Nb2MgSr3O9 (No. 164) by r2SCAN with the gap of HSE06, with independent particles => max. principal RI (λ = 450 nm) 2.15
cubic double perovskite WMgPb2O6 by r2SCAN with the gap of HSE06, with independent particles => max. principal RI (λ = 450 nm) 2.65
GaAlN2 (Pmc21) by r2SCAN with the gap of HSE06, with independent particles => max. principal RI (λ = 450 nm) 2.21
SnIn2ZnO6 (No. 146) by r2SCAN with the gap of HSE06, with independent particles => max. principal RI (λ = 450 nm) 2.11
BaSrMgWO6 (F-43m) by r2SCAN with the gap of HSE06, with independent particles => max. principal RI (λ = 450 nm) 2.17
Ga2O3 (No. 36) by r2SCAN with the gap of HSE06, with independent particles => max. principal RI (λ = 450 nm) 1.74